compound  symmetry  case  functional  remark  principal ⁷⁵As hyperfine value (smallest in size) [MHz]  principal ⁷⁵As hyperfine value (middle in size) [MHz]  principal ⁷⁵As hyperfine value (largest in size) [MHz]
zincblende gallium arsenide  F-43m, no. 216  Si–H defect pair (Si_Ga–H_i), charge +1, spin 1/2, about C3v symmetry, nucleus: As with 1 H at 1.86 Å and 3 Ga at 2.43 Å, with the most spin  HSE  this charge is never the stable one; the isotropic part lacks core polarization; in a test radical the isotropic part was over 25% off the all-electron value  -32.9  -32.9  545